DFT results

ZrTi3Re8 (P3m1), +2.25% shear strain between [11-20] and [1-100]; DFT (r2SCAN); average nearest-neighbor distance: 2.678 Å; minimum distance from Ti to its nearest neighbors: 2.954 Å; longest Ti bond length in the first coordination shell: 3.213 Å
WTiSSe3 (P3m1), -4.5% biaxial strain in the (0001) plane, other dimensions held; PBE+D3(BJ); average nearest-neighbor distance: 2.471 Å; minimum distance from Se to its nearest neighbors: 2.500 Å; longest Se bond length in the first coordination shell: 2.522 Å
SnZnS2 (I4/mcm), on the lattice of SnZnSe2; DFT (PBE); average nearest-neighbor distance: 2.747 Å; mean distance between the sulfur site and the 14 closest atoms: 3.394 Å
ZrO2 (P42/nmc), -1.5% biaxial strain in the (001) plane, other dimensions held; DFT (PBEsol); average nearest-neighbor distance: 2.065 Å; minimum distance from O to its nearest neighbors: 2.065 Å; longest O bond length in the first coordination shell: 2.065 Å